DFT results

Task: estimate the transition-state theory on r2SCAN+rVV10 result for the reaction OH* + MeSO3H → O3SMe* + H2O (MeSO3H = methanesulfonic acid) on amorphous SiO2 with a methylated surface, used as a model of SiOCH, having 2.8 Si-CH3 and 1.4 OH per square nanometer (1.45 nm² cell, gas at 10 Pa) (remark: not checked against measurements; one patch of a glass that a learned potential made; the slab may have a lower form).
Answer: Arrhenius activation energy of the gaseous product's desorption step, 250 °C 0.28 eV, log10 of the attempt frequency for desorption of the volatile product in s⁻¹ at 250 °C 14.2 and decadic logarithm of the rate constant for release of the gaseous product from the surface in s⁻¹ at 250 °C 11.6